First-principles data

When a neutral palladium vacancy defect (Vac_Pd) in CoPdSi [P4/nmm, No. 129] (24-atom simulation cell) is calculated with HSE, the density of states N(E) averaged over approximately E_F ± 0.4 eV is 0.426 states/eV per atom.
When β-CoAl is calculated with LDA, the density of states N(E) averaged over approximately E_F ± 0.4 eV is 0.508 states/eV per atom.